ωB97M-V//ωB97X-D3(BJ) gives the PbH2⁻ + H dissociation channel of isolated PbH3⁻ (remark: not checked against measurements) a 0 K dissociation energy of 2.53 eV.